HSE06 predicts that K on the La site (K_La) (13-fold site) in orthorhombic Mg4La2RhAg [#38] (1 out of 8) has a substitution energy E_sub of 1.6 eV.

PBEsol gives tetragonal MgCdHgZnS4 [#82] an average electron effective mass of 0.15 m0.